- tetragonal Pu₂Pt₂Ga [P4/mbm]: DFT-PBEsol (remark: not the ground state) net magnetic moment 2.0 μB/atom
- orthorhombic Ti₄NbW₃Cu₄ [Amm2]: DFT-PBEsol density of states within about 0.4 eV of the Fermi level 0.667 states/eV per atom, energy relative to the I4mm order 2.109 meV/atom
- orthorhombic ZrGeO₄ (zirconium germanate) [Cmmm]: SevenNet-0 (machine-learned potential) lowest optical phonon at the zone centre (negative if imaginary) 134.7 cm⁻¹
- monoclinic HfAl₂F₈ [C2/m]: PET-MAD-S 1.6 (machine-learned potential) lowest optical phonon at the zone centre (negative if imaginary) 58.39 cm⁻¹
- monoclinic HfZr₂TiTe₈ [P2/m], at 4 GPa: HSE06+D3(BJ) theoretical band gap 0.0 eV
- NaMoGa2F6 [Fm-3m]: MS1 (remark: doubtful) hole mass (harmonic mean over directions) 7.297 m_e
- monoclinic CoPdTi₂ [Pm]: MACE-MPA-0 (machine-learned potential) (remark: doubtful) lowest optical phonon at the zone centre (negative if imaginary) 96.89 cm⁻¹
- MgSe [I-43m]: GW (G0W0 from HSE06) theoretical smallest direct gap 5.130 eV, median energy of the optical transitions 8.516 eV; vs observed: MgSe (zinc blende, F-43m): band gap = 4.05 eV (300 K)
- orthorhombic InSeCl (indium selenide chloride) [Pmmn]: HSE06+D3 density 4.797 g/cm³, mean distance to the nearest neighbour 2.611 Å, lattice constant a 3.789 Å, lattice constant b 5.579 Å, lattice constant c 7.509 Å, mean distance from the In site to its 6 nearest neighbours 2.684 Å; vs observed: InSeCl (CdCl2 type, R-3m): density = 4.52 g/cm³ (experimental density, not X-ray)
- rhombohedral Sr₂AsI [R-3m]: mBJ hole mass (harmonic mean over directions) 0.946 m_e
- Sc4Pd2AgIn [R-3m]: rMS-RPBEl (remark: doubtful: it includes the strain energy of another functional's geometry) formation energy -0.7 eV/atom
- BaCa2Sn4 [Immm]: AM05 volume 32 Å³/atom